Calculated properties

| Formula | Space group | Method | Average nearest-neighbor distance at the 9-coordinate Cs site [angstrom] |
|---|---|---|---|
| cesium monoantimonide | P2_1/c, #14 | r2SCAN meta-GGA | 4.081 |